DFT results

PET-OMat-S (machine-learned potential) run on LaSiBi₂ [P4/mmm] finished: atomic volume = 28.1 Å³/atom
HSE06+D3 run on AlAsSiS [P3m1], biaxially strained by +0.5% in the (0001) plane finished: strong-absorption edge at α = 10 × 10⁴ cm⁻¹ = 3.310 eV, reflectivity R(λ = 589 nm) = 22.73 %, index of refraction n for 589 nm light = 2.822, Im(ñ) at 589 nm = 0.000, index of refraction n for 193 nm light = 2.314, Im(ñ) at 193 nm = 1.947
HSE06@PBE run on ordered Li₀.₅Na₀.₅TaSe₃ [Amm2] finished: computed bandgap = 1.90 eV
GGA-PBEsol run on VCo₂GeSi₂ [P4/mmm] finished: formation energy per atom = -0.35 eV/atom
GW (G₀W₀@r²SCAN) run on PbPtO4 [P2/m], on the lattice of SnPtO4 finished: computed bandgap = 0.88 eV
GGA-PBEsol run on La4Zr3TiBi2Sb2 [C2] finished: near-Fermi-level density of states (DOS, window half-width ≈ 0.4 eV) = 1.138 states/eV per atom, spin polarisation near the Fermi level = -6.43 %, largest atomic spin magnetic moment = 0.150 μB
HSE run on BiPb₂SbTe₅ [P1] finished: computed bandgap = 0.93 eV
GGA-PBEsol run on Cs2Li2HfS4 [C222] finished: computed bandgap = 2.96 eV
PET-OMat-S (machine-learned potential) run on Ti3Ru2Al [P4/mmm] finished: modulus of rigidity (Hill average) = 69.81 GPa, VRH-averaged elastic modulus E = 183.4 GPa, C11 = 258.3 GPa, C12 = 126.8 GPa, C13 = 129.8 GPa, C33 = 196.3 GPa
r²SCAN run on Ti₃ZnLi₂O₈ [P2₁3], +1.6% (001) biaxial strain, out-of-plane dimension fixed finished: E_strain = 4.620 meV per atom, avg. in-plane stress (+ = tension) = 4.300 GPa
GGA-PBEsol run on Sn2SeTe, sheet finished: electron affinity = 3.53 eV
vdW-DF run on delafossite CuLaO₂ [R3̄m] (remark: doubtful) finished: orientationally averaged effective hole mass (harmonic average) = 2.181 mₑ
GGA-PBEsol run on Sn₂Fe₅Ge [I4/mmm] finished: net magnetic moment μ = 0.50 μB per atom
HSE run on cesium sodium scandium chloride double perovskite, biaxially strained by +1% in the (001) plane finished: atomic volume = 30.2 Å³/atom
MACE-MPA-0 (machine-learned potential) run on CaIn5O8 [F-43m] finished: K0 = 111 GPa
HISS run on Mn₃Co [P4/nmm] (remark: doubtful: the cells may be in different spin or electronic states, so their differences needn't come from the stated change) finished: near-Fermi-level density of states (DOS, window half-width ≈ 0.2 eV) = 0.297 states/eV per atom, spin polarisation near the Fermi level = -40.15 %
SevenNet-l3i5 (machine-learned potential) run on Sn₃RhCa₄ [Pmm2] finished: formation energy per atom = -0.59 eV/atom
vdW-DF-cx run on Ag₃SH₂ [Immm] (remark: doubtful: it relaxed to a cell whose proportions differ from the given one's by over 8%) finished: near-Fermi-level density of states (DOS, window half-width ≈ 0.2 eV) = 0.177 states/eV per atom
WC run on AlCuAg₂Sc₄ [R3̄m] finished: near-Fermi-level density of states (DOS, window half-width ≈ 0.2 eV) = 0.870 states/eV per atom
r²SCAN run on PdS₅ [C2/m] (remark: doubtful: it relaxed to a cell whose proportions differ from the given one's by over 8%; without LO-TO splitting) finished: ω_max(Γ) = 474 cm^-1
HSE run on ordered Cd₀.₅Zn₀.₅S₀.₂₅Te₀.₇₅ [R3m] finished: computed bandgap = 0.94 eV
GGA-PBEsol run on Pb3Mg2S5 [I4/mmm] finished: electron effective mass m* = 0.19 mₑ
HSE06+D3 run on CH₄N₂O [P2₁/c] finished: atomic volume = 8.9 Å³/atom
optB88-vdW run on anatase titanium dioxide [I4₁/amd] finished: computed bandgap = 2.01 eV; vs expt.: band gap 3.2 eV (anatase, bulk value)